Simulation summary

reaction Ru(PhEt)(chd)* → Ru(chd)* + PhEt* on Ru(0001) precovered with 3.8 NH per nm², 1.59 nm² cell, PhEt: ethylbenzene, chd: 1,3-cyclohexadiene / r2SCAN+rVV10//rev-vdW-DF2 (remark: the same calculation in rev-vdW-DF2 missed its lab check on clean surfaces' barriers) / E_a from the adsorbed reactant: 1.21 eV
the reaction Ir(CH2CHCH2)3* → Ir(CH2CHCH2)2(CH2CCH2)* + H* on Ir(111) precovered with 5.6 NH per nm², 1.61 nm² cell / RPBE//rev-vdW-DF2 (remark: the layer has a lower arrangement that the search missed; the search may have missed a lower arrangement of the layer; the reactant is unbound in this method, so this means little) / E_a from the adsorbed reactant: 1.42 eV